[r2SCAN+D4] ThP2Se6 in P4_2/m: total magnetic moment per atom = 0.00 μB per atom